Calculated properties

## CoPdNi (C2/m), (001) surface plane, 10.1 Å thick
PBEsol+DMFT results
largest lasting moment of a d shell in the paramagnet: 1.738 μB
largest instantaneous moment of a d shell: 1.935 μB

## MnRh2TeO8 (P2/m)
PBEsol+DMFT results
largest lasting moment of a d shell in the paramagnet: 2.984 μB
largest instantaneous moment of a d shell: 3.152 μB